| compound | case | method | remark | dTS(Cu-P), breaking bond [Å] | magnitude of the imaginary frequency at the transition state in the rigid-slab approximation [cm⁻¹] | Bader charge on the adsorbate in the transition state (net) [e] | ΔE_ZPE‡ for the forward reaction [eV] |
|---|---|---|---|---|---|---|---|
| reaction Cu(P(CH3)3)(Cp)* → Cu(Cp)* + P(CH3)3* on Al-terminated θ-CuAl2(001) precovered with 21.9 Cu per nm² | 1.83 nm² surface supercell | rev-vdW-DF2 | the layer has a lower arrangement that the search missed; the layer is metastable | 2.43 | 26 | -0.02 | -0.01 |